Simulation summary

Compound; System; Method; Wiberg bond index of the Si–B bond to the leaving group; IAO partial charge of the central Si [e]; IAO charge q(B) of the leaving atom [e]
first transition state in the aqueous cleavage of the Si-B bond of SiH2(OH)-BH3⁻ (a cluster model of boron-doped silicon) by water (helped by H3PO4); "3 further explicit waters, etchant at 1 mol/L, direct path with no adduct; at this point: H transfer"; ωB97M-V/SMD//B3LYP-D4; 0.95; 0.99; -0.61